DFT results

According to PBEsol, Ni3ZnN (Pm-3m) has a magnetization M of 0.00 μB per atom.
According to r2SCAN+U, Ca7Cu16CoO32 (P1) has a formation enthalpy of -1.38 eV/atom.
At the r2SCAN+U+rVV10 level, Ba6Fe7O16Cl (I-42d) shows a shear modulus G of 29 GPa and a Young's modulus of 78 GPa.
At the r²SCAN level, Mg2PtGa (F-43m) shows an average volume per atom of 16.0 Å3/atom.
At the r²SCAN level, Zr2TcAl3 (P63/mmc) shows a formation enthalpy of -0.61 eV/atom.
According to r2SCAN+rVV10, a (1 1 0)-oriented Bi2B3Br3 surface (P1) has a surface energy σ of 0.15 J m-2.
According to HSE06, Pb3Ti2O7 (Pmm2) has a calculated minimum direct band gap of 3.02 eV.
At the r2SCAN+rVV10 level, Ge3Ir2Te3 (R-3) shows an average volume per atom of 22.6 Å3/atom.